Simulation summary

crystal & system & theory & remark & thermodynamic energy threshold E$_{thr}$ at 0 K [eV] \\
\hline
gas-phase dissociative ionization e⁻ + GaMe(Me-amd) → GaMe⁺ + Me-amd + 2 e⁻ & Me-amd: N,N'-dimethylacetamidinato & B2GP-PLYP-D3(BJ)//ωB97X-D3(BJ) & not checked against measurements & 10.21 \\